[r2SCAN+rVV10] a-(Hf0.47Si0.31Zr0.22)O2 (remark: a learned potential made the glass; this method failed its lab check; its conductivities tend to be low): Allen–Feldman thermal conductivity κ_AF at T = 600 K = 0.872 W m-1 K-1
[r2SCAN+rVV10] amorphous germanium-arsenic-selenium (35 at.% Ge, 28 at.% As and 37 at.% Se) (remark: a learned potential made the glass; this method failed its lab check; its conductivities tend to be low): Allen–Feldman thermal conductivity κ_AF at T = 100 K = 0.161 W m-1 K-1, Allen–Feldman thermal conductivity κ_AF at T = 150 K = 0.173 W m-1 K-1, Allen–Feldman thermal conductivity κ_AF at T = 200 K = 0.178 W m-1 K-1, Allen–Feldman thermal conductivity κ_AF at T = 250 K = 0.180 W m-1 K-1, Allen–Feldman thermal conductivity κ_AF at T = 400 K = 0.183 W m-1 K-1, Allen–Feldman thermal conductivity κ_AF at T = 500 K = 0.184 W m-1 K-1
[r2SCAN+rVV10] a-Sr20Zr20O60 (remark: a learned potential made the glass; this method failed its lab check; its conductivities tend to be low): Allen–Feldman thermal conductivity κ_AF at T = 100 K = 0.419 W m-1 K-1, Allen–Feldman thermal conductivity κ_AF at T = 150 K = 0.552 W m-1 K-1, Allen–Feldman thermal conductivity κ_AF at T = 200 K = 0.640 W m-1 K-1, Allen–Feldman thermal conductivity κ_AF at T = 250 K = 0.700 W m-1 K-1, Allen–Feldman thermal conductivity κ_AF at T = 400 K = 0.789 W m-1 K-1, Allen–Feldman thermal conductivity κ_AF at T = 500 K = 0.815 W m-1 K-1
[r2SCAN+rVV10] amorphous germanium-arsenic-sulfur (18 at.% Ge, 32 at.% As and 50 at.% S) (remark: a learned potential made the glass; this method failed its lab check; its conductivities tend to be low): Allen–Feldman thermal conductivity κ_AF at T = 100 K = 0.152 W m-1 K-1, Allen–Feldman thermal conductivity κ_AF at T = 150 K = 0.168 W m-1 K-1, Allen–Feldman thermal conductivity κ_AF at T = 200 K = 0.175 W m-1 K-1, Allen–Feldman thermal conductivity κ_AF at T = 250 K = 0.180 W m-1 K-1, Allen–Feldman thermal conductivity κ_AF at T = 400 K = 0.185 W m-1 K-1, Allen–Feldman thermal conductivity κ_AF at T = 500 K = 0.187 W m-1 K-1
[r2SCAN+rVV10] a-Al15.6Ge15.2Si3.6Ga1.8O63.8 (remark: a learned potential made the glass; this method failed its lab check; its conductivities tend to be low): Allen–Feldman thermal conductivity κ_AF at T = 600 K = 0.954 W m-1 K-1
[r2SCAN+rVV10] amorphous germanium-silicon-selenium (28 at.% Ge, 36 at.% Si and 36 at.% Se) (remark: a learned potential made the glass; this method failed its lab check; its conductivities tend to be low): Allen–Feldman thermal conductivity κ_AF at T = 100 K = 0.194 W m-1 K-1, Allen–Feldman thermal conductivity κ_AF at T = 150 K = 0.216 W m-1 K-1, Allen–Feldman thermal conductivity κ_AF at T = 200 K = 0.226 W m-1 K-1, Allen–Feldman thermal conductivity κ_AF at T = 250 K = 0.232 W m-1 K-1, Allen–Feldman thermal conductivity κ_AF at T = 400 K = 0.239 W m-1 K-1, Allen–Feldman thermal conductivity κ_AF at T = 500 K = 0.241 W m-1 K-1
[r2SCAN+rVV10] a-Si38.6O30.1N31.3 (remark: a learned potential made the glass; this method failed its lab check; its conductivities tend to be low): Allen–Feldman thermal conductivity κ_AF at T = 100 K = 0.440 W m-1 K-1, Allen–Feldman thermal conductivity κ_AF at T = 150 K = 0.683 W m-1 K-1, Allen–Feldman thermal conductivity κ_AF at T = 200 K = 0.867 W m-1 K-1, Allen–Feldman thermal conductivity κ_AF at T = 250 K = 1.01 W m-1 K-1, Allen–Feldman thermal conductivity κ_AF at T = 400 K = 1.26 W m-1 K-1, Allen–Feldman thermal conductivity κ_AF at T = 500 K = 1.35 W m-1 K-1
[r2SCAN+rVV10] amorphous germanium-tellurium-selenium (15 at.% Ge, 46 at.% Te and 39 at.% Se) (remark: a learned potential made the glass; this method failed its lab check; its conductivities tend to be low): Allen–Feldman thermal conductivity κ_AF at T = 100 K = 0.119 W m-1 K-1, Allen–Feldman thermal conductivity κ_AF at T = 150 K = 0.123 W m-1 K-1, Allen–Feldman thermal conductivity κ_AF at T = 200 K = 0.125 W m-1 K-1, Allen–Feldman thermal conductivity κ_AF at T = 250 K = 0.126 W m-1 K-1, Allen–Feldman thermal conductivity κ_AF at T = 400 K = 0.127 W m-1 K-1, Allen–Feldman thermal conductivity κ_AF at T = 500 K = 0.127 W m-1 K-1
[r2SCAN+rVV10] amorphous germanium-tellurium-sulfur (26 at.% Ge, 16 at.% Te and 58 at.% S) (remark: a learned potential made the glass; this method failed its lab check; its conductivities tend to be low): Allen–Feldman thermal conductivity κ_AF at T = 600 K = 0.176 W m-1 K-1
[r2SCAN+rVV10] a-Hf19.4Ti8.1Al3.7Si2.7O66 (remark: a learned potential made the glass; this method failed its lab check; its conductivities tend to be low): Allen–Feldman thermal conductivity κ_AF at T = 600 K = 1.00 W m-1 K-1
[r2SCAN+rVV10] amorphous Ge42S58 (remark: a learned potential made the glass; this method failed its lab check; its conductivities tend to be low): Allen–Feldman thermal conductivity κ_AF at T = 600 K = 0.246 W m-1 K-1
[r2SCAN+rVV10] a-Ta13.8Ti9.4Si6.6La1.6O68.7 (remark: a learned potential made the glass; this method failed its lab check; its conductivities tend to be low): Allen–Feldman thermal conductivity κ_AF at T = 600 K = 0.880 W m-1 K-1